Computed values

When tetragonal AlI2Pd5 [I4/mmm] is calculated with r²SCAN+rVV10, the DOS at the Fermi level is 0.33 per eV per atom.
We ran r2SCAN on cubic AlHfScZn [F-43m] and found that its DOS at the Fermi level is 0.45 per eV per atom.